[PBE] Hg2CrO4 (space group No. 139): a-axis length = 3.571 Å, c = 14.33 Å, density = 9.401 g/cm^3, nearest-neighbor distance averaged over all atoms = 2.079 Å
[PBEsol] ZB InAs, biaxially strained by +2.4% in the (111) plane: a-axis length = 6.160 Å, density = 5.397 g/cm^3, nearest-neighbor distance averaged over all atoms = 2.643 Å, shortest bond length from In to its first coordination sphere = 2.643 Å, longest center-to-vertex distance in the In coordination polyhedron = 2.676 Å, perpendicular strain ε_⊥ along the (111) normal = -1.459 %; vs expt.: unstrained InAs (F-43m): density 5.68 g/cm³ (300 K); unstrained InAs (zincblende, F-43m): a = 6.036 Å